First-principles data

compound, case, method, remark, binding energy to a neighbouring Pd vacancy (positive if they attract) [eV]
substitutional Tl on the Pd site in amorphous Pd78Cu6Si16, mean over sites, r²SCAN, not checked against measurements; a learned potential made the glass; sites were chosen for an easy hop of the host's atom, 0.26